DFT results

Ni₄Cu₅Sn₃ [No. 156] by PW91 => near-Fermi-level density of states (DOS, window half-width ≈ 0.4 eV) 0.456 states/eV per atom
RuNiAl₂ [No. 99], ε_[001] = +0.5%, uniaxial by PBE => near-Fermi-level density of states (DOS, window half-width ≈ 0.4 eV) 0.468 states/eV per atom, ΔE vs. the undeformed cell 0.238 meV per atom, stress along the uniaxial loading direction (positive for tension) 1.207 GPa
Nb3VS8 [Pmm2] by PBEsol => near-Fermi-level density of states (DOS, window half-width ≈ 0.4 eV) 0.623 states/eV per atom, spin polarization around the Fermi energy -5.93 %, largest on-site spin moment 0.986 μ_B
Fe₂PBr [No. 99], AFM, alternating (100) planes by PBE+D3(BJ) => near-Fermi-level density of states (DOS, window half-width ≈ 0.4 eV) 0.893 states/eV per atom, spin polarization around the Fermi energy -13.59 %, largest on-site spin moment 1.896 μ_B, E − E_FM (reference started ferromagnetic) 72.30 meV per Fe atom
Ta₆CP₅ [No. 10] by PBEsol => near-Fermi-level density of states (DOS, window half-width ≈ 0.4 eV) 0.536 states/eV per atom
bcc metallic lithium, b.c.c. input cell by PBE+D3(BJ) => near-Fermi-level density of states (DOS, window half-width ≈ 0.4 eV) 0.483 states/eV per atom
TiSnSe4 [Imma] by RPBE => near-Fermi-level density of states (DOS, window half-width ≈ 0.4 eV) 0.343 states/eV per atom
VNb₂TaO₈ [No. 35] by r²SCAN => near-Fermi-level density of states (DOS, window half-width ≈ 0.4 eV) 0.302 states/eV per atom, spin polarization around the Fermi energy 69.24 %, largest on-site spin moment 2.306 μ_B
MnFe₂PdNi₈ [No. 99], ε_[001] = +1.5%, uniaxial by PBEsol => near-Fermi-level density of states (DOS, window half-width ≈ 0.4 eV) 0.849 states/eV per atom, spin polarization around the Fermi energy -43.23 %, largest on-site spin moment 3.263 μ_B
MoSnO4 [Cmmm], +2.4% shear strain between [010] and [100] by PBEsol => near-Fermi-level density of states (DOS, window half-width ≈ 0.4 eV) 0.438 states/eV per atom, largest on-site spin moment 1.333 μ_B
Mo₂SeTe₃ [No. 11], +1.12% [001]/[010] shear strain by rev-vdW-DF2 => near-Fermi-level density of states (DOS, window half-width ≈ 0.4 eV) 0.365 states/eV per atom, ΔE vs. the undeformed cell 0.185 meV per atom, stress in shear 0.217 GPa
Nb₂S₃Te [No. 44] by PBE+D3(BJ) => near-Fermi-level density of states (DOS, window half-width ≈ 0.4 eV) 0.683 states/eV per atom
Sn2SSe2Te [P-3m1], on the lattice of Mo2SSe2Te by PBEsol => near-Fermi-level density of states (DOS, window half-width ≈ 0.4 eV) 0.511 states/eV per atom
Hf₂Ta₃NbC₆ [No. 6], -2% (001) biaxial strain by PBEsol => near-Fermi-level density of states (DOS, window half-width ≈ 0.4 eV) 0.283 states/eV per atom, ΔE vs. the undeformed cell 18.25 meV per atom, half-trace of the in-plane stress tensor (compression negative) -13.04 GPa
Ba₃TaTi₂O₉ [No. 123], ε_[110] = -3%, uniaxial by PBE (remark: doubtful) => near-Fermi-level density of states (DOS, window half-width ≈ 0.4 eV) 0.193 states/eV per atom
TaNbN₂ [No. 8] by PBE => near-Fermi-level density of states (DOS, window half-width ≈ 0.4 eV) 0.090 states/eV per atom, energy difference ΔE with respect to the Imm2 ordered configuration -0.592 meV per atom
LaIr₃GeSi [No. 191], -4.5% (0001) biaxial strain, out-of-plane dimension fixed by PBEsol (remark: doubtful) => near-Fermi-level density of states (DOS, window half-width ≈ 0.4 eV) 0.292 states/eV per atom
LaIr₃ [No. 166], at p = 8 GPa by LDA => near-Fermi-level density of states (DOS, window half-width ≈ 0.4 eV) 0.870 states/eV per atom
TiZr₂TaSe₈ [No. 12], -1.5% (100) biaxial strain by GFN1-xTB (tight binding) (remark: doubtful: it relaxed to a cell whose proportions differ from the given one's by over 8%) => near-Fermi-level density of states (DOS, window half-width ≈ 0.4 eV) 0.694 states/eV per atom, ΔE vs. the undeformed cell 2.842 meV per atom, half-trace of the in-plane stress tensor (compression negative) -1.566 GPa
ZrWGe₂ [No. 59], in the unit cell of ZrTiGe₂ by PBE => near-Fermi-level density of states (DOS, window half-width ≈ 0.4 eV) 0.651 states/eV per atom
WRe₃Se₃Te₅ [No. 156] by rev-vdW-DF2 => near-Fermi-level density of states (DOS, window half-width ≈ 0.4 eV) 0.654 states/eV per atom, spin polarization around the Fermi energy 5.71 %, largest on-site spin moment 0.378 μ_B
CoPdNi2Si8 [Cm], +1.6% biaxial strain in the (001) plane by rev-vdW-DF2 => near-Fermi-level density of states (DOS, window half-width ≈ 0.4 eV) 0.223 states/eV per atom
AuAg2Cu2In7 [P2], -1% biaxial strain in the (001) plane by r²SCAN => near-Fermi-level density of states (DOS, window half-width ≈ 0.4 eV) 0.343 states/eV per atom, half-trace of the in-plane stress tensor (compression negative) -0.870 GPa
In3Al3N4As2 [P3m1] by r2SCAN+D3(BJ) => near-Fermi-level density of states (DOS, window half-width ≈ 0.4 eV) 0.238 states/eV per atom